A 2D sheet of AlCl3 in C2/m (layer count 1) was studied in PET-MAD-S 1.6+D3(BJ) (machine-learned potential), where its cleaving energy equals 0.21 J/m2.
a CuTe(110) slab in Fm-3m (3.8-Å-thick slab) was studied in PBE (remark: doubtful: it includes the strain energy of another functional's geometry), where its specific surface energy equals 0.42 J/m2.